First-principles data

- CdGeN₂ (P3m1, No. 156), (112̄0) slab, thickness t = 9.9 Å: PBEsol surface energy per unit area 0.62 J/m²
- MoSeTe, atomically thin sheet: HSE06@PBE calculated largest spacing between adjacent energy levels near the Fermi level 1.770 eV, calculated HOMO-LUMO gap 1.770 eV
- TlAl (R3̄m, No. 166): PBEsol V/N 23.1 Å³ per atom
- Fe2CoNi2 (I4/mmm): r2SCAN calculated bandgap energy 0.00 eV
- B-Ta₂O₅, (001) slab, thickness t = 5.4 Å: HSEsol calculated bandgap energy 4.09 eV [expt.: bulk Ta2O5 (phase not stated): band gap 4.0 eV]
- rutile-type IrO₂, (001) slab, thickness t = 8.0 Å: PBE N(E) within ~0.2 eV of EF 0.870 states/eV per atom
- InSbSe₃ (R3m, No. 160): PBE+D4 electron effective mass 0.19 m₀
- Ge₂Sn (P3̄m1, No. 164), neutral Ge on the Sn site, 24-site supercell, μ_Sn at the Sn-rich limit: PBEsol (remark: doubtful: it includes the strain energy of another functional's geometry) formation energy -0.21 eV